According to PET-OMAD-S (machine-learned potential), a Mo_Ti center (next to 8 Al and 4 Ti) in Ti3InAl2 (P4/mmm, no. 123) (1 in 12) has a substitution energy of 0.5 eV.
According to TM, a Br_Sn center in gray tin (Sn) (1 in 32) (remark: doubtful: it includes the strain energy of another functional's geometry) has a substitution energy of 0.4 eV.
At the HSE level, a Bi_Y center (12-fold site) in YSi3 (I4/mmm, no. 139) (1 in 8) (remark: doubtful) shows a substitution energy of 4.7 eV.
According to vdW-DF2, a Sb_Cd center (site 3 of 3) in MgCd6Te7 (Cm, no. 8) (1 in 12) (remark: doubtful: it includes the strain energy of another functional's geometry) has a substitution energy of 2.0 eV.
According to HSE, a Ge_Ga center in a sheet of GaBNP (1 in 8) (remark: doubtful: it includes the strain energy of another functional's geometry) has a substitution energy of 2.0 eV.
At the r²SCAN level, a Tl_Ga center in ScZn2Ga2 (I4/mmm, no. 139) (1 in 10) shows a substitution energy of 1.3 eV.
At the AM05 level, a Ca_Y center in M'-YTaO4 (1 in 4) (remark: doubtful: it includes the strain energy of another functional's geometry) shows a substitution energy of 4.1 eV.
At the GGA-PBEsol level, Pb substituting for Si (9-fold site) in ScRh3Si7 (R-3c) (1 in 28) shows a substitution energy of 2.7 eV.
At the vdW-DF-cx level, a Sn_In center (14-fold site) in Ca4MgIn3 (R-3m, no. 166) (1 in 12) (remark: doubtful: it includes the strain energy of another functional's geometry) shows a substitution energy of -0.6 eV.
At the r²SCAN level, an As_P center in Nb4CoP (P4/mcc, no. 124) (1 in 4) shows a substitution energy of 0.9 eV.
According to LDA, an As_Si center (site 4 of 5) in Si4C (C2, no. 5) (1 in 32) (remark: doubtful: it includes the strain energy of another functional's geometry) has a substitution energy of 1.4 eV.
At the PET-OMat-S (machine-learned potential) level, a Co_Fe center (site 2 of 4) in TaNb2Fe8Al (P3m1, no. 156) (1 in 24) shows a substitution energy of -0.1 eV.
According to rVV10, Cl substituting for S in WMoSSe3 (Pmm2) (1 in 8) has a substitution energy of 1.1 eV.
According to HSE, a Zn_Pd center in L12 TiPd3 (1 in 24) has a substitution energy of 1.4 eV.
At the r²SCAN level, Mn substituting for Mo (site 2 of 2) in Mo2Ru3Co3 (P-6m2) (1 in 6) shows a substitution energy of 1.1 eV.
According to r2SCAN+rVV10, a Pt_Mg center in akimotoite (MgSiO3) (1 in 8) has a substitution energy of 8.3 eV.
At the HSE level, a Co_Nb center in anti-NiAs-type NbN (1 in 24) (remark: doubtful: it includes the strain energy of another functional's geometry) shows a substitution energy of 2.8 eV.
At the HSE level, a Pd_Mg center (4-fold site) in Mg2SiO4 (Cmc2_1, no. 36) (1 in 12) shows a substitution energy of 5.6 eV.
According to r²SCAN, a Ni_Cu center in Mg2Cu3Ge (P6_3/mmc, no. 194) (1 in 18) has a substitution energy of -0.3 eV.
At the GGA-PBEsol level, a Fe_Rh center in IrRhCo2 (I-4m2, no. 119) (1 in 9) (remark: doubtful) shows a substitution energy of -0.1 eV.
According to SevenNet-l3i5 (machine-learned potential), In substituting for Zr (6-fold site) in Zr3AlC2 MAX phase (P63/mmc) (1 in 18) has a substitution energy of 4.9 eV.
According to GGA-PBEsol, a Cd_Ga center in NaGaGeO4 (I-4, no. 82) (1 in 5) has a substitution energy of 4.5 eV.
At the r²SCAN level, a Cd_Pd center in TiPd2 (I4/mmm, no. 139) (1 in 18) shows a substitution energy of 0.3 eV.
According to r²SCAN, V substituting for Sc in Sc2C (P-3m1) (1 in 18) has a substitution energy of 0.9 eV.